First-principles data

Task: estimate the r²SCAN result for an O atom (bonded to 3 Zn; 3.56 Å from the defect) at interstitial H (charge -1; as H on metal; nearest metals Zn at 1.7 Å, Zn at 1.7 Å, Zn at 2.9 Å, Ga at 3.0 Å and Zn at 3.3 Å) in a-InGaZnO (In:Ga:Zn = 1:3:6) (remark: such values missed their lab check; a learned potential made the glass; usually not the lowest form at this charge; includes a lasting rearrangement of the glass; the sign means little, as η is near 1).
Answer: quadrupole coupling C_Q of ¹⁷O 4.21 MHz and field-gradient asymmetry η 0.94